Crystal & Case & Theory & Remark & min. N-Si bond distance [angstrom] & Largest bond length d(N–Si) [angstrom] \\
\hline
amorphous Si$_{3}$N$_{4}$ with NH$_{2}$ and NH surface densities of 4.3 and 4.3 nm⁻², respectively & surface N atom (bonded to 3 Si; 3.7 Å below the adsorbate-free surface's top heavy atom) beside intact adsorbed Zr(NMe2)4, surface coverage 0.86 nm⁻² & r2SCAN+rVV10 & one small patch, and a learned potential made the glass; the surface is metastable, as it has a lower form; partly dissociated, with a bond stretched by over 18%; a bond of the surface opens & 1.73 & 1.82 \\